Fe2PdPt (1 1 0) (Pmmm), 4.3 Å thin film by PBE (remark: doubtful: it includes the strain energy of another functional's geometry) -> surface energy 1.6 J/m²
CdSiAs2 (R3m) by PET-OMat-S (machine-learned potential) -> elastic constant C44 22.31 GPa, Poisson's ratio (Hill average) 0.370, longitudinal speed of sound in a polycrystal 3.860 km/s, transverse speed of sound in a polycrystal 1.753 km/s, elastic Debye temperature 199.3 K
GeNi2Si (0 0 1) (P2_1/m), 5.7 Å thin film by SevenNet-0 (machine-learned potential) -> surface energy 1.0 J/m²
Hf2ZrS6 (C2/m) by PBE -> hole mass (harmonic mean over directions) 0.663 m_e
Al8As2PN5 (P1), close pair by PBE (remark: doubtful) -> interaction energy of the pair (negative for attraction) 0.008 eV
Hg5Se4Te (1 0 0) (I-4m2), 4.4 Å thin film by PBEsol -> electron affinity 4.2 eV
zinc-blende GeSi, In_Si center, 1 out of 27 by HSE06 -> theoretical widest gap near the Fermi level 0.828 eV, net spin moment of the cell 1 μB, largest spin moment on one atom 0.066 μB; vs experiment: Si0.5Ge0.5 (alloy, amorphous): optical gap = 1.45 eV (film, hydrogenated a-Si,Ge:H, about 50 at.% Ge, glow discharge, Tauc plot)
η-AuSn4 (Ccce) by rev-vdW-DF2 -> theoretical band gap 0.0 eV
Ruddlesden-Popper barium orthoplumbate (0 0 1) (I4/mmm), 19.9 Å thin film by PBEsol -> electron affinity 2.6 eV
α-gallium sesquioxide (0001), 4.5 Å thin film by HSE06@PBE -> ionization energy 7.3 eV
hafnium zirconate (0 1 0) (P2_1/m), 3.6 Å thin film by PBE -> ionization energy 6.2 eV
elemental selenium (P3_121), neutral H_i center, 27 atoms/cell by PBEsol -> theoretical gap between filled and empty levels 0.000 eV
tetragonal tungstia (1 0 0) (P4/ncc), 13.1 Å thin film by vdW-DF-cx -> ionization energy 8.3 eV
Cu, (110) film, about 11 Å thick by PBEsol -> density of states within about 0.2 eV of the Fermi level 0.288 states/eV per atom
Cs2Ni3Se4 (Fmmm), neutral V_Ni center (site 2 of 2), 36 atoms/cell by HSE06 (remark: doubtful) -> net spin moment of the cell 2 μB
BrMnP (1 0 0) (Pca2_1), 8.8 Å thin film by PBE (remark: not the ground state) -> largest spin moment on one atom 3.541 μB
HfS6TiZr (R3), isolated sheet, layer count 1 by r²SCAN+D3(BJ) -> formation energy -1.7 eV per atom
BiGaMg4 (11-20) (R-3m), 7.0 Å thin film by PBE -> density of states within about 0.2 eV of the Fermi level 0.492 states/eV per atom
CNZr3 (0001) (R-3), 15.8 Å thin film by PBEsol -> mean distance to the nearest neighbour 2.212 Å, distance between the film's outermost nuclei 14.25 Å, shortest distance between two atoms 2.084 Å
3R-tungsten(IV) sulfide (R3m), isolated sheet, thickness of 4 layers by PBE+D3(BJ) (remark: doubtful) -> electron affinity 3.9 eV
MgO2Pb (P4mm) by rev-vdW-DF2 -> formation energy -1.9 eV per atom
Hg2S2Te3Zn3 (Cm), Al_Zn center (site 1 of 3), 1 out of 9 by HSE06+D3(BJ) (remark: doubtful) -> net spin moment of the cell 0.000 μB, largest spin moment on one atom 0.000 μB
O4SiSn, slab model of the (010) surface, ~10 Å thick ({110} of the parent tetragonal lattice) by PBE -> ionization energy 7.0 eV
Mo2S3Te (P-6m2), As_Te center, 1 out of 6 by PET-MAD-S 1.6+D3(BJ) (machine-learned potential) -> substitution energy -0.2 eV